Computed values

We ran PBE0-D3(BJ) on the gas-phase reaction ZrBr4 → ZrBr3 + Br and found that its R(Zr-Br_LG) in the reactant, LG = leaving group is 2.463 Å, its total Wiberg-Mayer bond order to the leaving ligand is 1.11, its relaxed force constant of the cleaved bond, before cleavage is 212 N/m, its sum of Bader atomic charges over the leaving ligand in the reactant is -0.55 e and its electronic dissociation energy to unrelaxed fragments is 445 kJ/mol.